Relaxed structures from a DFT study of Ta on Al's site in Al8SbAs7 (F-43m)

They can include metastable forms and reference structures, such as a clean host or a free molecule. Learned potentials proposed many of the starting structures, and made any amorphous part.

A periodic cell (Al31As28Sb4Ta, charge +2), relaxed in DD-RSH-CAM:
64
Lattice="0 11.485 0 -11.485 0 0 0 0 11.485" pbc="T T T"
As -2.861 2.871 0.003
As -8.614 8.623 0.003
As -2.863 8.62 0.003
Al -4.305 1.429 1.431
Al -1.42 4.306 1.423
Al -10.055 7.179 1.431
Al -7.178 10.064 1.423
Al -9.985 1.499 1.491
Al -7.235 4.248 1.482
Al -4.247 7.237 1.481
Al -1.479 10.005 1.486
As -2.868 5.739 2.845
As -5.745 8.616 2.845
As -2.857 0.002 2.868
As -5.74 2.871 2.861
As -0.001 2.873 2.864
As -8.613 5.744 2.861
As -11.482 8.627 2.868
As -8.611 11.483 2.864
Al -7.236 1.492 4.239
Al -9.992 4.248 4.239
Al -1.467 7.198 4.206
Al -4.286 10.017 4.206
Al -1.419 1.429 4.298
Al -4.256 4.269 4.259
Al -7.215 7.228 4.259
Al -10.055 10.064 4.298
Sb -5.731 0.011 5.737
As -8.616 2.868 5.737
As -2.869 2.854 5.727
As -5.757 5.726 5.698
Sb -11.473 5.753 5.737
As -8.63 8.614 5.727
As -0.001 11.482 5.732
As -2.896 8.588 5.785
Al -10.055 1.429 7.169
Al -4.246 1.494 7.233
Al -1.453 4.206 7.181
Al -7.214 4.27 7.21
Ta -4.344 7.14 7.196
Al -9.989 7.238 7.233
Al -7.278 10.031 7.181
Al -1.393 10.091 7.223
As -8.613 0.012 8.617
As -2.862 0.015 8.611
As -11.472 2.871 8.617
As -5.747 2.86 8.606
As -8.624 5.737 8.606
As -2.832 5.747 8.619
As -11.469 8.622 8.611
As -5.737 8.652 8.62
Al -1.481 1.498 9.997
Al -4.281 4.21 10.017
Al -7.274 7.203 10.017
Al -9.986 10.003 9.996
Al -7.178 1.434 10.057
Al -10.05 4.306 10.057
Al -1.381 7.233 10.093
Al -4.251 10.103 10.093
Sb -11.473 0.01 11.483
As -5.744 0.006 11.482
As -8.61 2.874 11.475
As -11.477 5.74 11.482
Sb -5.736 5.748 11.481

A periodic cell (Al31As28Sb4Ta, charge +1, net moment 1 μB), relaxed in DD-RSH-CAM:
64
Lattice="0 11.485 0 -11.485 0 0 0 0 11.485" pbc="T T T"
As -2.857 2.871 0.002
Al -4.299 1.434 1.424
Al -1.422 4.316 1.42
Al -10.046 7.183 1.422
Al -7.167 10.061 1.419
Al -9.981 1.502 1.481
Al -7.225 4.259 1.473
Al -4.241 7.242 1.476
Al -1.48 10.002 1.475
As -5.732 2.875 2.849
As -8.605 0 2.854
As -2.853 0.011 2.853
As -11.48 2.88 2.855
As -2.865 5.748 2.851
As -8.602 5.752 2.856
As -11.475 8.627 2.857
As -5.735 8.619 2.851
Al -7.232 1.499 4.229
Al -9.985 4.256 4.232
Al -1.476 7.228 4.218
Al -4.257 10.019 4.21
Al -1.417 1.435 4.291
Al -4.278 4.29 4.271
Al -7.185 7.207 4.279
Al -10.048 10.063 4.292
As -11.473 0.008 5.721
Sb -5.731 0.017 5.722
As -8.62 2.864 5.727
As -2.861 2.864 5.717
As -5.77 5.697 5.718
Sb -11.472 5.757 5.724
As -8.616 8.62 5.719
As -2.856 8.651 5.752
Al -10.051 1.431 7.157
Al -4.241 1.498 7.223
Al -1.449 4.217 7.192
Al -7.21 4.273 7.181
Al -9.985 7.242 7.223
Ta -4.315 7.159 7.184
Al -7.267 10.037 7.191
Al -1.393 10.09 7.188
As -8.614 0.024 8.607
As -2.854 0.016 8.603
As -11.457 2.869 8.605
As -5.743 2.866 8.601
As -8.614 5.742 8.598
As -2.819 5.707 8.623
As -11.47 8.625 8.602
As -5.748 8.685 8.607
Al -7.17 1.439 10.048
Al -1.478 1.503 9.986
Al -4.26 4.219 10.006
Al -10.044 4.314 10.046
Al -7.249 7.227 9.988
Al -9.98 10.002 9.985
Al -1.395 7.211 10.065
Al -4.271 10.094 10.069
Sb -11.47 0.01 11.473
As -5.737 0.012 11.479
As -8.604 2.881 11.468
As -11.473 5.746 11.476
Sb -5.729 5.756 11.465
As -8.603 8.623 11.477
As -2.862 8.621 11.469

A periodic cell (Al31As28Sb4Ta, net moment 2 μB), relaxed in DD-RSH-CAM:
64
Lattice="0 11.485 0 -11.485 0 0 0 0 11.485" pbc="T T T"
As -5.742 0.013 0.004
As -2.862 2.862 0.011
As -11.471 5.742 0.004
As -8.622 8.622 0.011
Al -4.306 1.432 1.429
Al -1.429 4.312 1.429
Al -10.052 7.178 1.429
Al -7.171 10.055 1.429
Al -9.989 1.495 1.489
Al -7.233 4.251 1.484
Al -4.247 7.237 1.488
Al -1.489 9.994 1.486
As -2.861 0.017 2.856
As -5.736 2.865 2.856
As -0.002 2.874 2.866
As -8.618 5.748 2.856
As -2.867 5.739 2.863
As -11.467 8.622 2.856
As -5.744 8.617 2.863
As -8.61 11.482 2.866
Al -7.232 1.492 4.245
Al -9.992 4.252 4.245
Al -1.472 7.238 4.222
Al -4.245 10.012 4.222
Al -1.429 1.434 4.305
Al -4.308 4.296 4.291
Al -7.188 7.176 4.291
Al -10.05 10.055 4.305
As -11.473 0.011 5.731
As -8.62 2.864 5.737
As -2.87 2.868 5.729
As -5.777 5.706 5.702
Sb 0 5.745 5.737
As -8.616 8.614 5.729
As -2.824 8.66 5.697
Sb -5.739 11.484 5.737
Al -10.051 1.432 7.166
Al -4.247 1.491 7.231
Al -1.475 4.227 7.227
Al -7.192 4.292 7.166
Al -9.993 7.237 7.231
Ta -4.305 7.179 7.182
Al -7.257 10.008 7.228
Al -1.41 10.074 7.167
As -8.62 0.019 8.611
As -11.464 2.864 8.611
As -5.745 2.87 8.607
As -8.613 5.739 8.607
As -0.001 8.619 8.608
As -2.865 11.483 8.608
As -2.826 5.702 8.655
As -5.782 8.658 8.655
Al -7.172 1.436 10.049
Al -1.49 1.493 9.987
Al -4.247 4.224 10.009
Al -10.048 4.312 10.049
Al -7.26 7.236 10.009
Al -9.99 9.994 9.987
Al -1.411 7.177 10.068
Al -4.307 10.073 10.068
Sb -11.48 0.004 11.48
As -8.61 2.873 11.474
Sb -5.738 5.746 11.477
As -2.867 8.617 11.475

A periodic cell (Al31As28Sb4Ta, charge -1, net moment 3 μB), relaxed in DD-RSH-CAM:
64
Lattice="0 11.485 0 -11.485 0 0 0 0 11.485" pbc="T T T"
As -5.737 0.007 0.012
As -2.867 2.865 0.017
As -11.477 5.746 0.012
As -8.618 8.617 0.017
Al -4.305 1.436 1.434
Al -1.436 4.309 1.437
Al -10.048 7.179 1.434
Al -7.175 10.048 1.437
Al -9.989 1.495 1.492
Al -7.224 4.26 1.48
Al -4.248 7.236 1.484
Al -1.495 9.989 1.485
As -2.86 0.021 2.855
As -5.737 2.869 2.857
As -0.006 2.87 2.868
As -8.615 5.747 2.857
As -2.873 5.739 2.87
As -11.463 8.624 2.855
As -5.745 8.611 2.87
As -8.614 11.478 2.868
Al -7.238 1.493 4.243
Al -9.991 4.246 4.243
Al -1.471 7.242 4.219
Al -4.241 10.013 4.219
Al -1.429 1.43 4.313
Al -4.324 4.301 4.305
Al -7.183 7.16 4.305
Al -10.054 10.054 4.313
As -11.471 0.013 5.745
As -8.625 2.859 5.735
As -2.866 2.873 5.731
As -5.792 5.692 5.734
Sb -0.002 5.742 5.736
As -8.611 8.618 5.731
As -2.784 8.7 5.671
Sb -5.742 11.482 5.736
Ta -4.275 7.209 7.138
Al -10.049 1.434 7.166
Al -4.247 1.494 7.232
Al -1.48 4.232 7.249
Al -7.191 4.293 7.178
Al -9.989 7.236 7.232
Al -7.252 10.004 7.249
Al -1.417 10.067 7.177
As -8.622 0.023 8.617
As -2.869 -0.001 8.61
As -11.461 2.862 8.617
As -5.749 2.868 8.607
As -8.616 5.734 8.607
As -2.839 5.708 8.639
As -5.776 8.645 8.639
As 0 8.615 8.61
Al -1.499 1.499 9.988
Al -4.234 4.228 9.982
Al -7.256 7.25 9.982
Al -1.427 7.162 10.043
Al -9.985 9.985 9.988
Al -4.322 10.057 10.043
Al -7.168 1.432 10.054
Al -10.052 4.315 10.054
Sb -11.482 0.002 11.477
As -8.608 2.875 11.477
Sb -5.734 5.749 11.454
As -2.868 8.616 11.465

A periodic cell (Al31As28Sb4Ta, charge -2, net moment 4 μB), relaxed in DD-RSH-CAM:
64
Lattice="0 11.485 0 -11.485 0 0 0 0 11.485" pbc="T T T"
As -5.737 0.017 0.002
As -2.862 2.853 0.018
As -11.467 5.747 0.002
As -8.631 8.621 0.018
Al -4.302 1.439 1.439
Al -1.431 4.302 1.427
Al -10.045 7.182 1.439
Al -7.182 10.053 1.427
Al -9.99 1.494 1.491
Al -7.237 4.247 1.498
Al -4.243 7.241 1.486
Al -1.506 9.978 1.506
As -2.864 0.032 2.855
As -5.737 2.863 2.866
As -0.002 2.871 2.869
As -8.621 5.747 2.866
As -2.867 5.732 2.851
As -11.452 8.62 2.855
As -5.752 8.617 2.851
As -8.613 11.482 2.869
Al -1.488 7.25 4.198
Al -4.234 9.996 4.198
Al -1.436 1.437 4.314
Al -7.24 1.492 4.253
Al -9.992 4.244 4.253
Al -4.327 4.319 4.3
Al -7.165 7.157 4.3
Al -10.047 10.048 4.314
As -2.793 8.691 5.64
As -11.477 0.007 5.744
As -8.613 2.871 5.746
As -2.871 2.883 5.726
As -5.747 5.737 5.721
Sb -0.017 5.749 5.733
As -8.601 8.613 5.726
Sb -5.734 11.467 5.733
Al -10.047 1.437 7.164
Al -4.245 1.498 7.231
Al -7.157 4.327 7.159
Al -9.986 7.239 7.231
Ta -4.243 7.241 7.188
Al -1.442 10.042 7.168
Al -1.495 4.239 7.259
Al -7.244 9.989 7.259
As -8.623 0.022 8.61
As -11.462 2.86 8.61
As -5.748 2.876 8.6
As -8.607 5.735 8.6
As -0.005 8.612 8.604
As -2.872 11.478 8.604
As -2.851 5.692 8.676
As -5.792 8.633 8.676
Al -7.173 1.439 10.041
Al -1.502 1.494 9.981
Al -4.242 4.221 10
Al -10.045 4.311 10.041
Al -7.263 7.242 10
Al -1.437 7.164 10.043
Al -9.99 9.982 9.981
Al -4.32 10.047 10.043
As -8.611 2.873 11.471
Sb -5.743 5.741 11.472
As -2.866 8.618 11.467
Sb -0.006 11.478 11.482
